Crystal & Symmetry & Case & Theory & Remark & Result \\
\hline
extra Zn atom at an interstitial site near the amorphous Al$_{2}$O$_{3}$/amorphous InGa$_{3}$Zn$_{2}$O$_{8}$ interface & - & 0.7 Å into the amorphous InGa3Zn2O8 from interface 2, bonded to 4 O at charge +2 & HISS & one site in one model; shallow levels aren't counted; includes a wider rearrangement of the stack & stable charge across the gap of amorphous InGa3Zn2O8 2 e \\
reaction TiCp2* → Ti(cyclo[CCHCHCHCH])(Cp)* + H* on Si-terminated TiSi(210) (axes b < c < a) & - & - & harmonic transition-state theory on RPBE//rev-vdW-DF2 & an adsorbate's ring lies on the surface, and has nearly left its metal & log10 of the backward rate constant in s⁻¹ (300 °C, per site at unit coverages) 9.8 \\
TiTaN$_{2}$ & #141 & interstitial vanadium atom, chemically ordered alloy & optB86b-vdW on r2SCAN geometries & not checked against measurements & solution energy (against bulk V) 6.38 eV \\
diffusion of subsurface B toward the Al/Ru-terminated RuAl(110) surface & - & from the preferred subsurface site in the top 2.15 Å to the preferred adsorption site, at 1.3 B atoms per nm² & BEEF-vdW on rescaled rev-vdW-DF2 geometries & not checked against measurements & overall barrier (without zero-point energy) 0.29 eV \\